{"formula": "silicon (Si)", "case": "gold at a substitutional site neighboring the carbon interstitial (Au_{Si}–Cᵢ), charge 0, spin 3/2, about Cs symmetry, nucleus: Si with 3 Si at 2.38 to 2.39 Å and 1 Au at 2.53 Å, 5.66 Å from the atom with the most spin", "xc": "hybrid DFT (HSE06)", "remark": "a state with opposed spins is lower; the ground state is unsure; rough, as it's sensitive to the k-mesh; the isotropic part lacks core polarization", "principal ²⁹Si hyperfine value (smallest in size) [MHz]": -12.2, "principal ²⁹Si hyperfine value (middle in size) [MHz]": -12.7, "principal ²⁹Si hyperfine value (largest in size) [MHz]": -20.4}